DFT results

- In5As2Sb3 (I-4m2): r²SCAN frequency of the lowest Γ-point optical mode (negative values denote imaginary frequencies) 35.98 1/cm, directionally averaged lattice thermal conductivity κL at room temperature 10.28 W m-1 K-1, phonon thermal conductivity perpendicular to the c-axis at room temperature 11.51 W m-1 K-1, average κL at room temperature (isotopically pure) 10.31 W m-1 K-1